First-principles data

Q: What does r²SCAN give for InAlPAs (Pm) (uniaxial strain ε = +3% along [010])?
A: The maximum first-shell bond length around phosphorus is 2.577 Å and the mean strain normal to the load axis is -0.793 %.

Q: What does r²SCAN give for A15 Ti3Pt (uniaxial strain ∥ [111]: +3%, transverse dimensions constant)?
A: The mean density of states in a window of roughly ±0.2 eV centred on E_F is 1.187 states/eV per atom.

Q: What does LDA give for K2Sn2Se5 (C2/c)?
A: The calculated band gap E_g is 0.82 eV.

Q: What does GGA-PBEsol give for Mg5Cd2O7 (C2/m)?
A: The minimum first-shell coordination distance d_min of Mg is 2.050 Å and the maximum first-shell bond length around magnesium is 2.278 Å.